First-principles data

Al2CuIr [Fm-3m, no. 225] by hybrid DFT (HSE06) -> lowest optical phonon at the zone centre (negative if imaginary) 118.3 cm⁻¹